DFT results

With PET-OMat-S (machine-learned potential), we obtain for Zn substituting for Al in GaAlNP (R3m) (1 in 7) a substitution energy of 1.61 eV.
With vdW-DF-cx, we obtain for the (110) face of Si3Ge2C3 (Fmm2, #42) (film thickness 11.9 Å) a work function of 4.76 eV.
With GGA-PBE, we obtain for InGa2As3 (P3m1) a lattice constant a of 4.175 Å, a lattice constant c of 10.25 Å, a density of 5.140 g/cm³, a mean distance to the nearest neighbour of 2.522 Å and a shortest distance between two atoms of 2.491 Å.
With GGA-PBEsol, we obtain for Si2CGe (P-4m2, #115) a density of states within about 0.4 eV of the Fermi level of 0.192 states/eV per atom.
Calculations on neutral tin on the silicon site (Sn_{Si}) (next to 2 Si and 2 Sn) in ordered Sn0.25Si0.75 (P-4m2, #115) (calculated in a cell of 32 atoms) with GGA-PBEsol yield a mean outward shift of the defect site's first shell of neighbours of 0.168 Å and a largest shift of a host atom of 0.174 Å.
With GGA-PBE, we obtain for the (001) surface of RbBiO2 (C2/c) (7.6 Å film) an ionization potential of 4.36 eV.
With DFT-LDA, we obtain for an isolated sheet of ordered GaS0.5Se0.5 (remark: doubtful) an ionization potential of 6.36 eV.
With rVV10, we obtain for the (110) face of ordered RuGe0.5Si0.5 (P4/mmm, #123) (film thickness 8.3 Å) a work function of 5.00 eV.
Calculations on a neutral titanium vacancy (V_{Ti}) (site 2 of 4) in ordered TiSi0.875Ge0.125 (P2/m, #10) (calculated in a cell of 32 atoms) with r2SCAN meta-GGA yield a density of states within about 0.4 eV of the Fermi level of 0.576 states/eV per atom.
Calculations on the (110) face of L10 FePt (P4/mmm, #123) (film thickness 5.7 Å) with MEAM (force field) yield a surface energy of 2.76 J/m2.
Calculations on the (111) face of face-centered cubic Co (film thickness 8.1 Å) with GGA-PBE yield a mean distance to the nearest neighbour of 2.436 Å, a distance between the film's outermost nuclei of 6.022 Å and a shortest distance between two atoms of 2.436 Å.
Calculations on VTaTe5Se3 (P1, #1) with GGA-PBE yield a mean distance from Se to its 5 nearest neighbours of 2.864 Å.
With PBE+D3(BJ), we obtain for an isolated sheet of Bi5SbSeTe8 (Cm, #8) (2-layer) an ionization potential of 4.96 eV.
With WC, we obtain for In2GaScO6 (R3, #146) an electron effective mass of 0.28 m_e.
With MACE-MPA-0+D3(BJ) (machine-learned potential), we obtain for a neutral Ti-on-Zr antisite in Zr2TiSnN4Cl4 (Fmm2) (36-atom cell, from the pure elements) a formation energy of 0.59 eV.
Calculations on AlGa2N2Sb (Cm, #8) with GGA-PBE yield a formation energy of -0.25 eV/atom.